Formula & Symmetry & Case & Functional & Remark & Result & measured \\
\hline
magnesium mercury zinc sulfide (MgHgZnS3) & Cm, monoclinic & - & WC & - & computed VBM–CBM gap 1.18 eV & - \\
K3RbMgAs2 & R3m & - & r²SCAN & doubtful & mean clamped-ion dielectric constant 4.977; orientationally averaged refractive index in the long-wavelength limit 2.231 & - \\
Mg3BN3 & P4/mmm & +2% uniaxial strain along [001], other dimensions held & mBJ & - & computed lowest direct bandgap 1.545 eV & - \\
magnesium copper telluride (MgCuTe2) & Amm2, orthorhombic & - & GGA-PBEsol & - & bulk modulus K 40 GPa & - \\
Mg3La3Sc3CdIn2 & Imm2, orthorhombic & - & SG4 & - & electronic density of states near the Fermi level (within about 0.4 eV) 0.881 states/eV per atom; enthalpy of mixing ΔH_mix from the F-43m end members MgLaScIn and MgLaScCd -1.593 meV per atom & - \\
Li2ZnGeS4 & I-42m & - & r²SCAN-L & - & computed VBM–CBM gap 2.43 eV & Li2ZnGeS4 (α, orthorhombic): band gap 4.07 eV \\
Fr6Te2SeS & P3 & - & r²SCAN & - & average volume per atom 50.5 Å³ per atom & - \\
sodium lithium magnesium sulfide (NaLiMgS2) & I-4m2, tetragonal & - & TPSSh & - & computed VBM–CBM gap 3.40 eV & - \\
calcium chromium fluoride (CaCrF6) & R-3, rhombohedral & - & LDA+U & - & electronic density of states near the Fermi level (within about 0.2 eV) 0.886 states/eV per atom; spin polarization near the Fermi level 100 %; largest on-site spin moment 2.104 Bohr magnetons & - \\
MnP-type WP & Pnma & +2% biaxial strain in the (010) plane & r²SCAN & - & longest P bond length in the first coordination shell 2.867 angstrom; strain along the (010) plane normal -1.481 % & - \\
AlGaN2 & Pmc21 & - & TM & doubtful: it includes the strain energy of another functional's geometry & enthalpy of mixing ΔH_mix from the P63mc end members AlN and GaN 0.139 meV per atom & - \\
Ti-Ta-Cu compound Ti2TaCu3 & P2/m, monoclinic & - & HSE & - & computed VBM–CBM gap 0.00 eV & - \\